- TiNi$_{8}$ [I4/mmm, No. 139]: MEAM (force field) lowest zone-centre optic mode frequency (negative when imaginary) 168.3 1/cm
- A15 Nb3Pt [Pm-3n], Pd substituting for Nb, 1 in 24: DFT-HSE06 (remark: doubtful: it includes the strain energy of another functional's geometry) substitution energy -0.29 eV
- Sc$_{3}$S$_{2}$ [R$\bar{3}$c, No. 167], (0001) face, 8.8 Å slab: DFT-r2SCAN average distance from each atom to its closest neighbor 2.501 Å, film thickness measured between the outermost atomic centers 8.721 Å, closest atom–atom distance 2.491 Å
- TaRh [Pmma, No. 51], tungsten replacing tantalum (site 1 of 2), 1-in-12 replacement: DFT-r2SCAN substitution energy 0.69 eV